Simulation summary

amorphous Ga-Zn oxide (Ga:Zn = 2:1), Ga atom (bonded to 4 O; 3.06 Å from the defect) at interstitial H (charge -1; as a hydroxyl; nearest metals Zn at 2.2 Å, Zn at 2.5 Å, Ga at 2.5 Å, Ga at 2.7 Å and Ga at 2.7 Å); r2SCAN (remark: such values missed their lab check; a learned potential made the glass; the structure isn't a minimum in HSE06; metals trap two of the electrons; includes a lasting rearrangement of the glass); gallium-71 quadrupolar coupling C_Q 15.7 MHz; η (EFG) 0.49
single germanium atom on the (110) face of copper; r2SCAN+rVV10; energy change on exchange with a top-layer atom 0.284 eV
hydrogen interstitial (H_i) in amorphous In-Si oxide with In:Si = 5:1, 155-atom sample no. 3; r2SCAN + transition-state theory (remark: a learned potential made the glass; not checked against measurements); D_H/D_D at 100 °C 2.8; D_H/D_D at 200 °C 2.0; D_H/D_D at 300 °C 1.8; D_H/D_D at 400 °C 1.7
amorphous In-Zn oxide (In:Zn = 2:1), Zn atom (bonded to 5 O; 3.78 Å from the defect) at interstitial H (charge +1; as a hydroxyl; nearest metals Zn at 2.3 Å, Zn at 2.4 Å, In at 2.7 Å, Zn at 2.9 Å and In at 2.9 Å); r2SCAN (remark: not checked against measurements; a learned potential made the glass; without the cell's charged background, about 0.2 eV higher per unit of positive charge; with the core hole its sign may differ); initial-state Zn 1s core-level binding energy shift relative to the Zn average in the defect-free film 0.12 eV; Zn 1s binding energy shift without final-state effects, relative to the same atom in the absence of the defect -0.14 eV
interstitial Mg in amorphous TiB2, relaxed from the largest voids, mean over sites; r2SCAN (remark: not checked against measurements; a learned potential made the glass; the glass settled further at some sites; an estimate, as the glass settled further at some sites); insertion energy relative to bulk Mg 0.30 eV
N2H4* → NH2NH* + H* on Mo(321) precovered with 1.2 C6H6/nm², 1.67 nm² cell; harmonic transition-state theory on r2SCAN+rVV10//rev-vdW-DF2 (remark: the same calculation in rev-vdW-DF2 missed its lab check on clean surfaces' barriers); lg(k_fwd/s⁻¹) at 200 °C 8.8; lg(k_fwd/s⁻¹) at 300 °C 9.5; lg(k_fwd/s⁻¹) at 400 °C 10.1; base-10 logarithm of the per-site reverse rate constant in s⁻¹ at 300 °C and unit coverages -3.1
Si3H8* → SiH3SiHSiH3* + H*, Co/Si-terminated CoSi(100), 2.6 acac nm⁻² precoverage, 1.56 nm² cell, acac: acetylacetonate; rev-vdW-DF2 (remark: this method missed its lab check on clean surfaces' barriers); reverse activation barrier from the separately adsorbed products 0.41 eV; energy of the activated complex relative to the reactant in the gas phase -1.21 eV
TiSi [#62], vacancy-mediated Re diffusion, on Ti's site, paired with a vacancy of Ti, axes b < c < a; PBEsol on r2SCAN geometries (remark: not checked against measurements); vacancy–solute binding energy, positive for attraction 0.42 eV
reaction Al(CH3)2Cl* → Al(CH3)Cl* + CH3* on Al-terminated RuAl(100) precovered with 1.9 chd per nm², 1.61 nm² cell, chd: 1,3-cyclohexadiene; rev-vdW-DF2 (remark: this method missed its lab check on clean surfaces' barriers; the clean surface's cell may differ in width); ΔE_a,app (covered − clean), with gas-phase reference states 0.04 eV
isolated Al atom adsorbed at the B-type ledge of Rh(111) (triangular microfacet geometry); transition-state theory on RPBE with PBEsol's prefactor (remark: the same calculation in r2SCAN+rVV10 missed its lab check on barriers; the prefactor is assumed, and may be tenfold off); frequency per pathway of exchange descent at the step edge at 25 °C 1.4e+07 s⁻¹; frequency per pathway of exchange descent at the step edge at 100 °C 1.7e+08 s⁻¹; frequency per pathway of exchange descent at the step edge at 250 °C 3e+09 s⁻¹; frequency per pathway of exchange descent at the step edge at 400 °C 1.5e+10 s⁻¹
amorphous Ga-Zn oxide (Ga:Zn = 1:2), O atom (of a hydroxyl; neighbours Zn at 2.04 Å (which has 4 O), Zn at 2.05 Å (4 O), Zn at 2.12 Å (4 O); H at 0.979 Å; 0.98 Å from the defect) at interstitial H (charge +1; as a hydroxyl; nearest metals Zn at 2.3 Å, Zn at 2.4 Å, Ga at 2.5 Å, Zn at 2.5 Å and Zn at 2.5 Å); r2SCAN ΔSCF (remark: a learned potential made the glass; without the cell's charged background, about 0.2 eV higher per unit of positive charge); oxygen 1s core-level binding energy minus its mean value in the film without defects 1.62 eV
Ir(111) with fcc-site O at one-quarter-monolayer coverage in a (2×2) arrangement, band of the skeletal bend at C bonded to three C and Ru (mixed with the skeletal bend at CH2 bonded to two C; the highest in wavenumber of 4 such; one mode per cell) at the reacting site after the step Ru(EtCp)2 → C14H17Ru* + H* (Ru(EtCp)2 dissociates at a C-H bond of an ethyl's CH3), 1.0 nm² cell; r2SCAN+rVV10 (remark: such values missed their lab check in r2SCAN+rVV10; the product may have lower forms); ω_harm 734 cm-1; harmonic frequency of the deuterated isotopologue (D replacing H) 648 cm-1
Ti5Si3 [#193], vacancy-mediated Cd diffusion, on Ti's site, paired with a vacancy of Ti; optB86b-vdW on r2SCAN geometries (remark: not checked against measurements; an upper bound; activation energies built on it missed their lab check); diffusion barrier along [001] 2.68 eV; upper bound on the migration barrier for three-dimensional diffusion 3.51 eV; peak energy of the highest impurity–vacancy exchange step, measured from the most strongly bound impurity–vacancy pair 1.08 eV
tetragonal rutile SnO2, Sn-site Pd (Pd_Sn), charge +1, spin 1/2, about C2v symmetry, nucleus: O with 1 Pd at 1.95 Å and 2 Sn at 2.27 Å, with the most spin; r2SCAN on HSE06 geometries (remark: in a test radical the isotropic part was over 25% off the all-electron value); isotropic ¹⁷O hyperfine constant A_iso -55.2 MHz; ¹⁷O dipolar hyperfine coupling T (A∥ = a_iso + 2T) -68.9 MHz
SiHCl3 adsorbed on Ni/Si-terminated NiSi(111) precovered with 1.9 (Cp) per nm², 1.54 nm² cell; optB88-vdW//rev-vdW-DF2 (remark: the same calculation in rev-vdW-DF2 missed its lab check on clean surfaces; the clean surface's cell may differ in width); coverage-induced change in adsorption energy from the clean surface (positive if weaker) -0.17 eV
amorphous InGaZnO4 with a low mass density of 5.53 g cm⁻³, O atom (bonded to 2 In, 1 Ga and 1 Zn; 2.45 Å from the defect) at an O vacancy with one H 2.2 Å away (charge -1; as H on metal; the missing O was bonded to 2 In and 1 Ga; the metals nearest to the vacant site are In at 1.4 Å, In at 1.9 Å, Ga at 2.9 Å, Zn at 3.0 Å and Ga at 3.1 Å); HSE06 on r2SCAN geometries (remark: such values missed their lab check; a learned potential made the glass; it may ionize in a larger cell; metals trap two of the electrons, and in HSE06 such forms are almost never as stable as charge +1); ¹⁷O quadrupolar coupling constant C_Q 3.14 MHz
amorphous ternary oxide containing indium and zinc in a mole ratio of 1 to 3, In atom (bonded to 6 O at 2.07 to 2.33 Å), defect-free, quenched sample 5; LAK on r2SCAN geometries (remark: such values missed their lab check, which had only other elements; a learned potential made the glass); ¹¹⁵In quadrupole coupling C_Q (eQV_zz/h) -162 MHz
Pt(CH2)(CH3)(cod) adsorbed on Pt(111), cod: 1,5-cyclooctadiene; rev-vdW-DF2 (remark: this method missed its lab check; an adsorbate's ring lies on the surface, and has nearly left its metal); formation energy, ΔE_form, using solid Pt, CH4 gas and H2 gas as references 8.12 eV
BN [#216], defect pair of B-site Mg and B-site Si (Mg_B–Si_B), charge 0, atom: Si with 4 N at 1.64 to 1.69 Å, part of the defect; r2SCAN ΔSCF (remark: such values missed their lab check; the frozen core may make Si's shifts 10 to 20% too large); Si 2p core-level shift with respect to Si_B in the +1 charge state -0.82 eV; initial-state contribution to the Si 2p core-level shift relative to substitutional Si on the B site in charge state +1 -0.83 eV; core-hole screening contribution to the Si 2p binding-energy shift with respect to substitutional Si_B with charge +1 0.01 eV
unsupported monolayer graphene, recoil ejection of C from the surface, kick 25° from the outward normal at a random open azimuth to the C atom, which has 3 C-C bonds to the surface and is outermost, 3.91 nm² cell at 0 K; PBEsol on r2SCAN geometries (remark: the same calculation in r2SCAN missed its lab check on differences between elements' cohesive energies; may be of another electronic state than r2SCAN's); rigid dissociation energy for loss of neutral C (no atoms relaxed) 16.23 eV
3C-SiC [#216], interstitial Si (Si_i), 3C polytype, charge +3, spin 1/2, about C3v symmetry, nucleus: Si with 4 C at 1.81 to 2.00 Å and 1 Si at 2.38 Å, 2.38 Å from the atom with the most spin, mean of 3 alike; HSE06 (remark: the cell is far too small for this state; the isotropic part lacks core polarization); smallest-magnitude principal value of the ²⁹Si hyperfine tensor -0.87 MHz; ²⁹Si principal hyperfine coupling constant (intermediate in magnitude) -0.99 MHz; ²⁹Si HF tensor principal value A_ii (largest in magnitude) -2.18 MHz
Si(111), with one H on each top Si atom, one impact of a neutral 25 eV Ar atom, incident along the normal, aimed at a point 0.1 Å from the highest Si atom, on a line that passes 0.10 Å from H 1.5 Å above the top and 0.10 Å from Si at the top, slab at 0 K, depths below the host's highest atom, negative above it; r2SCAN molecular dynamics (remark: one trajectory, not a mean); change in potential energy ΔU at t = 1.2 fs 0.00 eV; change in potential energy ΔU at t = 7.1 fs 0.12 eV; change in potential energy ΔU at t = 13 fs 1.01 eV; change in potential energy ΔU at t = 19 fs 4.75 eV; change in potential energy ΔU at t = 22.3 fs 7.47 eV; change in potential energy ΔU at t = 26.4 fs 4.37 eV
the aqueous cleavage of the Si-O bond of SiF3-OSn(OH)3 (a cluster model of a silicate of Sn) by HF with H3O⁺, 3 further explicit waters, etchant at 1 mol/L, its parts already together, associative path; ωB97M-V/SMD//B3LYP-D4 (remark: this method missed its lab check; the metal has fewer neighbors than in many solids, so may react far more easily than its film; the metal may hold too few waters; forms with a further bridge, which can be much lower, were left out); ΔG‡(25 °C, largest rise from reactants or any earlier minimum) 30.5 kJ mol⁻¹; decadic logarithm of the Eyring–Polanyi rate per bond in s⁻¹ at 25 °C with the pre-formed etchant complex at 1 mol dm⁻³ 7.5
amorphous phase of In-Ga-Zn-O with 2:1:2 cation stoichiometry, O atom (bonded to 2 In and 1 Zn; 3.86 Å from the defect) at an O vacancy (charge +2; the missing O was bonded to 1 In, 1 Ga and 1 Zn; nearest metals Ga at 1.9 Å, Zn at 2.0 Å, In at 2.6 Å, Ga at 3.3 Å and Ga at 3.3 Å); HSE06 on r2SCAN geometries (remark: such values missed their lab check; a learned potential made the glass; includes a lasting rearrangement of the glass); ¹⁷O quadrupolar coupling constant C_Q -4.36 MHz
fluorinated wurtzite ZnO(0001), with 5.6 bridging F per nm², etch step *ZnF2 + *O + HF(g) + H2O(g) → *ZnF2-F + *O-H + H2O(g), where F is shared with Zn and Zn (HF splitting its H-F bond over ZnF2 and O, with H2O as the proton's relay), 1.08 nm² cell; RPBE//r2SCAN+rVV10 (remark: not checked against measurements; the polar slab has an unscreened field); E_coads of both molecules before reaction (negative if bound) -1.14 eV; reaction energy from the separated reactants to the separated products, at the best site found -0.24 eV
monolayer WSe2, etch step ClF3(g) → ClF2 (near the surface, with no covalent bond to it) + F (on 1 Se), where the ClF2 is held as an anion (ClF3 breaking its Cl-F bond), 1.51 nm² cell; rev-vdW-DF2//r2SCAN+rVV10 (remark: not checked against measurements); reaction barrier measured from the adsorbed initial state 0.11 eV; relative TS energy (separated reactants = 0) -0.40 eV; reverse activation barrier 0.32 eV
uncovered (010) surface of beta-phase Ga2O3, etch step *Ga + *OH + HF(g) → *Ga-F + H2O(g) (HF turning OH into H2O; once the site has reacted with 1 HF), 1.37 nm² cell; HSE06-D3(BJ)//r2SCAN+rVV10 (remark: not checked against measurements; a higher saddle may lie on the way; includes a rearrangement after desorption; the surface is metastable, as it has a lower form); overall barrier height (greatest energy of any state above any preceding one, desorption steps included) 1.67 eV
aqueous Ge–H oxidation of germanium, modeled as a GeH(GeH3)(OH)-H cluster, with H2O2 as the oxidant, 3 further explicit waters, etchant at 1 mol/L, multistep oxidation; PBE0-D3(BJ)/SMD//B3LYP-D4 (remark: this method missed its lab check; ωB97M-V's barriers for Ge and SiGe are far above those from measured etch rates); ΔG‡(25 °C, largest rise from reactants or any earlier minimum) 143.4 kJ mol⁻¹; per-bond log10 TST rate (rate in s⁻¹) for 1 M etchant at T = 25 °C -12.3
gaseous W(NtBu)(NMe2), name: (tert-butylimido)(dimethylamido)tungsten; G0W0@ωB97X-D3(BJ)//ωB97X-D3(BJ) (remark: not checked against measurements; a ground state's spin is unsure); BE of occupied level 1 (levels counted from the highest, degeneracies grouped) 7.0 eV; BE of occupied level 2 (levels counted from the highest, degeneracies grouped) 7.4 eV; BE of occupied level 3 (levels counted from the highest, degeneracies grouped) 7.9 eV; BE of occupied level 4 (levels counted from the highest, degeneracies grouped) 8.4 eV; BE of occupied level 5 (levels counted from the highest, degeneracies grouped) 8.7 eV; BE of occupied level 6 (levels counted from the highest, degeneracies grouped) 8.9 eV
amorphous ternary oxide containing indium and gallium in a mole ratio of 2 to 1, In atom (bonded to 6 O; 3.50 Å from the defect) at interstitial H (charge +1; as a hydroxyl; nearest metals In at 2.6 Å, In at 2.6 Å, In at 2.8 Å, Ga at 2.8 Å and Ga at 3.0 Å); r2SCAN (remark: not checked against measurements; a learned potential made the glass; without the cell's charged background, about 0.2 eV higher per unit of positive charge; with the core hole its sign may differ); initial-state In 1s core-level binding energy shift relative to the In average in the defect-free film -0.17 eV; In 1s binding energy shift without final-state effects, relative to the same atom in the absence of the defect 0.12 eV
amorphous phase of In-Ga-Zn-O with 1:3:6 cation stoichiometry, O atom (bonded to 1 In, 1 Ga and 1 Zn at 1.83 to 2.06 Å), defect-free, quenched sample 5; LAK on r2SCAN geometries (remark: such values missed their lab check; a learned potential made the glass); ¹⁷O quadrupolar coupling constant C_Q 3.16 MHz
theta-Al2O3 [C2/m], F on O's site next to Mg on Al's site, charge +1, spin 1/2, on the O site with 3 Al at a mean 1.83 Å and the Al site with 6 O at a mean 1.93 Å, about C1 symmetry, nucleus: Al with 4 O at 1.73 to 1.83 Å, 1.83 Å from the atom with the most spin; PBEsol on HSE06 geometries (remark: HSE06, which gave the structure, may spread the hole too far; the isotropic part lacks core polarization); a_iso(²⁷Al) -13.9 MHz; axial part b of the aluminum-27 hyperfine interaction (A∥ = A_iso + 2b) 0.65 MHz